Calculated properties

Task: estimate the BLYP result for monoclinic Zn$_{4}$Cd$_{2}$Te$_{5}$Se (space group Cm, #8).
Answer: average electron effective mass 0.07 mₑ